First-principles data

Task: estimate the B3LYP-D4/C-PCM with 12 explicit outer waters result for aqueous [Fe(C3H4N2)(H2O)5]³⁺ (octahedral, sextet, ligand bound by 1 ring N, protonated at ring N; ligand, in any protonation state: imidazole).
Answer: average Fe–N(ring) bond length 2.081 Å, ⟨r(Fe–OH2)⟩ 2.045 Å, number of solute–H···OH₂ hydrogen bonds to the outer waters 10 and count of accepted hydrogen bonds from outer-sphere water 1

Q: What does B3LYP-D4/C-PCM with 12 explicit outer waters give for aqueous [Fe(C2H3N3)(OH)(H2O)4]²⁺ (octahedral, sextet, ligand bound by 1 ring N, protonated at ring N; ligand, in any protonation state: 1,2,3-triazole)?
A: The average Fe–N(ring) bond length is 2.151 Å, the mean iron–oxygen distance for coordinated OH⁻ is 1.853 Å, the ⟨r(Fe–OH2)⟩ is 2.105 Å, the number of solute–H···OH₂ hydrogen bonds to the outer waters is 9 and the count of accepted hydrogen bonds from outer-sphere water is 3.